DFT results

## NaAg2AlF6 (space group Fm-3m), at 3 GPa
GLLB-SC results
remark: doubtful
directionally averaged hole effective mass (harmonic mean): 8.062 m0

## RaMgSbH (space group #156)
SCAN+rVV10 results
electron effective mass: 0.28 m0

## LaPdSn$_2$ (space group #63)
PBEsol results
electronic density of states near the Fermi level (within about 0.2 eV): 0.459 states/eV per atom

## Sn$_2$TiO$_4$ (space group #135), +3% (001) biaxial strain
r2SCAN results
directionally averaged hole effective mass (harmonic mean): 0.980 m0
ΔE vs. the undeformed cell: 11.51 meV atom⁻¹
average in-plane stress (tensile positive): 4.044 GPa

## In$_3$NP$_2$ (space group #156), -0.8% (0001) biaxial strain
r2SCAN results
perpendicular strain ε$_⊥$ along the (0001) normal: 0.468 %

## MoFe₂AuN (space group P4/mmm, No. 123)
PBEsol results
electronic density of states near the Fermi level (within about 0.2 eV): 0.944 states/eV per atom
degree of spin polarisation around E$_F$: -42.10 %
maximum site-projected spin moment: 2.383 μ_B
orbital moment m$_{orb}$ of the most strongly magnetic element: 0.075 μ_B

## In$_2$Cu$_2$Sn$_3$ (space group #139)
r2SCAN results
V/N: 22 Å^3/atom

## PtCo3Ni (space group R3m), -0.75% uniaxial strain along [010]
HSEsol results
electronic density of states near the Fermi level (within about 0.2 eV): 0.368 states/eV per atom
degree of spin polarisation around E$_F$: -33.24 %
maximum site-projected spin moment: 2.253 μ_B
ΔE vs. the undeformed cell: -30.02 meV atom⁻¹
stress along the uniaxial loading direction (positive for tension): -1.561 GPa

## cupric oxide (CuO) (space group #131), [001]–[100] shear strain: +3%
PET-OMat-S (machine-learned potential) results
ΔE vs. the undeformed cell: 0.328 meV atom⁻¹
shearing stress (τ): 0.352 GPa

## Sr2CoPO6 (space group Fm-3m)
r2SCAN results
ΔH$_f$: -2.4 eV/atom

## Hf$_2$TiS$_4$Se$_2$ (space group #8)
HSE06+D3 results
V/N: 23 Å^3/atom

## Ca$_3$Sn$_2$O$_7$ (space group #139), in the Ca$_3$V$_2$O$_7$ lattice
G0W0+BSE results
binding energy E$_{bind}$ of the lowest momentum-direct exciton: 0.752 eV
spectral position of the lowest-energy bright exciton: 6.635 eV
n$_{BSE}$(589 nm): 1.851

## PbIn$_2$SnO$_6$ (space group #148), external pressure of 3 GPa
TM results
remark: doubtful
directionally averaged hole effective mass (harmonic mean): 1.543 m0

## Ta$_3$Si$_4$Ge$_2$ (space group #5)
SCAN+rVV10 results
electronic density of states near the Fermi level (within about 0.2 eV): 0.355 states/eV per atom

## hcp lutetium
HSE06 results
lowest optical phonon frequency at Γ (imaginary shown as negative): 64.77 cm-1

## Ni$_3$In$_2$Te$_2$ (space group #12)
PET-OMat-S (machine-learned potential) results
ΔH$_f$: -0.2 eV/atom